Computed values

| Compound | Space group | System | Method | Remark | Result | expt. |
|---|---|---|---|---|---|---|
| CsCNS | Pbcm | - | DFT (PBEsol) | - | conduction-band effective mass 1.02 m0 | - |
| trigonal Cs2NaVI6 | P-3m1 | +1.5% [1-100]/[0001] shear strain | MS0 | - | theoretical band gap 0.00 eV | - |
| monoclinic Hf5PbSe8 | C2/m | (100) biaxial strain, ε = +2% | rVV10 | - | average volume per atom 24.6 Å³ per atom | - |
| tetragonal Lu2Ni4InSi3 | P-4m2 | - | DFT (PBEsol) | - | average DOS within approximately ±0.2 eV of the Fermi level 0.531 states/eV per atom | - |
| Zr3NbTa6Si8 | P1 | - | MACE-MPA-0 (machine-learned potential) | - | isotropic shear modulus μ (Hill approximation) 107.6 GPa; Young's modulus (Voigt–Reuss–Hill average) 272.3 GPa; νH 0.265; longitudinal sound velocity vl (polycrystalline) 6.007 km s⁻¹; transverse elastic wave velocity in the polycrystal 3.394 km s⁻¹; Debye temperature (elastic) 440.9 K | - |
| Ga4AlAs5 | I-4 | +0.5% biaxial strain in the (001) plane | r2SCAN meta-GGA | - | theoretical band gap 1.20 eV | Al0.2Ga0.8As (alloy, F-43m): band gap 1.76 eV (film, low temperature, -400 mV bias, photocurrent onset) |
| Mn3Fe2Co2 | R3m | +1% biaxial strain in the (0001) plane, other dimensions held | r2SCAN+rVV10 | - | average DOS within approximately ±0.2 eV of the Fermi level 1.454 states/eV per atom | - |
| double perovskite Ba2MgWO6 | Fm-3m | - | RS-DDH | - | theoretical band gap 4.78 eV | - |
| hexagonal Fe6GaGe | P-6m2 | - | DFT (PBEsol) | doubtful: two programs disagree under PBEsol | real refractive index (589 nm) 3.094; optical constant k at λ = 589 nm 3.773; optical constant k at λ = 193 nm 2.275 | - |
| rhombohedral Sn2O3H2 | R-3 | - | G0W0+BSE | - | reflectivity at 589 nm 11.44 %; real refractive index (589 nm) 2.022 | - |
| D022 TaPd3 | - | (110) biaxial strain, ε = +1% | BLYP | - | average DOS within approximately ±0.2 eV of the Fermi level 0.398 states/eV per atom; Fermi velocity averaged over the Fermi surface 5.082 10⁵ m/s | - |
| orthorhombic Ni5Cu7 | Cmmm | - | DFT (PBEsol) | - | ΔEf 0.02 eV per atom | - |
| tetragonal Cs2AuH5 | I4mm | (001) biaxial strain, ε = -3% | optB88-vdW | - | average volume per atom 21.5 Å³ per atom | - |
| Sn2SeTe | - | nanosheet | sX-LDA | - | ionization energy 4.30 eV | - |
| tetragonal Co6LiZnGa4 | I4/mmm | under biaxial strain of +1% in the (100) plane, other dimensions fixed | r2SCAN+SOC | - | average DOS within approximately ±0.4 eV of the Fermi level 0.674 states/eV per atom | - |
| rhombohedral LiNbN2 | R-3m | - | HSE06 hybrid DFT | - | average volume per atom 12.3 Å³ per atom | - |